Computed values

Calculations on LaY3Pd4O10 (Pm) (+1.2% biaxial strain in the (001) plane) with PBEsol (remark: doubtful) yield a one-third of the trace of the high-frequency dielectric tensor of 7.540 and a n∞ (orientational average) of 2.746. With PBEsol, we obtain for Cs2Sr2PBi (P4mm) (remark: doubtful) a one-third of the trace of the high-frequency dielectric tensor of 6.708 and a n∞ (orientational average) of 2.590. Calculations on YAgSe2 (P-42_1m) with r2SCAN+D3(BJ)-ATM yield a one-third of the trace of the high-frequency dielectric tensor of 7.913 and a n∞ (orientational average) of 2.813. Calculations on KSnSeS2 (P1) with PBEsol yield a one-third of the trace of the high-frequency dielectric tensor of 5.964 and a n∞ (orientational average) of 2.442.